First-principles data

[binary-encounter-Bethe (BEB) theory on Hartree-Fock orbitals with an ωB97M-V threshold] gaseous Ir(NMe2)3, name: tris(dimethylamido)iridium (remark: not checked against measurements; Hartree-Fock's electronic state may differ from DFT's): peak total electron-impact ionization cross section = 30.1 Å², electron energy at the peak of the ionization cross section = 75 eV
[binary-encounter-Bethe (BEB) theory on Hartree-Fock orbitals with an ωB97M-V threshold] gaseous CoHF2, name: difluorohydridocobalt (remark: not checked against measurements; Hartree-Fock's electronic state may differ from DFT's): peak total electron-impact ionization cross section = 5.12 Å², electron energy at the peak of the ionization cross section = 126 eV
[binary-encounter-Bethe (BEB) theory on Hartree-Fock orbitals with an ωB97M-V threshold] gaseous Si(NMe2)(OH), name: (dimethylamido)(hydroxo)silicon (remark: not checked against measurements): peak total electron-impact ionization cross section = 12.4 Å², electron energy at the peak of the ionization cross section = 75 eV
[binary-encounter-Bethe (BEB) theory on Hartree-Fock orbitals with an ωB97M-V threshold] gaseous B(SiH3)Cl2, name: dichloro(silyl)borane (remark: not checked against measurements): peak total electron-impact ionization cross section = 11.9 Å², electron energy at the peak of the ionization cross section = 68 eV
[binary-encounter-Bethe (BEB) theory on Hartree-Fock orbitals with an ωB97M-V threshold] gaseous BiF2, name: bismuth difluoride (remark: not checked against measurements): peak total electron-impact ionization cross section = 5.65 Å², electron energy at the peak of the ionization cross section = 90 eV